Computed values

Q: What does HSE06 give for K2MoO4 [P-3m1]?
A: The theoretical Eg is 6.13 eV.

Task: estimate the r2SCAN result for Hf2TeO6 [P21].
Answer: theoretical Eg 3.84 eV

Task: estimate the r2SCAN result for CaIr₄Zn₂Ge₂ [Immm, orthorhombic].
Answer: theoretical Eg 0.00 eV

Task: estimate the DD-r2SCANH with spin-orbit coupling result for Ba₂CuO₂Cl [R3̄m, rhombohedral].
Answer: theoretical Eg 5.07 eV